Simulation summary

At the ωB97X-D3(BJ) level, the gas-phase ligand exchange Rh(acac)(cod) + AlH(CH3)2 → RhH(cod) + Al(acac)(CH3)2 (acac: acetylacetonate, cod: 1,5-cyclooctadiene) shows a Rh-O distance (reacting bond in the first reactant) of 2.05 Å, a Rh-O Mayer bond order (reacting bond in the first reactant) of 0.70, a Hirshfeld charge on the Rh in the first reactant of 0.34 e, a Al-H distance (reacting bond in the second reactant) of 1.59 Å, a Al-H Mayer bond order (reacting bond in the second reactant) of 0.94 and a Hirshfeld charge on the Al in the second reactant of 0.55 e.